First-principles data

Formula & Space group & System & Functional & Remark & Electron effective mass [electron masses] \\
\hline
tetragonal HfPbBa2O6 & P4/mmm, no. 123 & - & r2SCAN+rVV10 & - & 0.21 \\
rhombohedral Zn2Cd2S3Se & R3m, no. 160 & uniaxial [0001] strain of +3%, laterally clamped & PBEsol & doubtful: the gap is so narrow that the bands may be inverted & 0.08 \\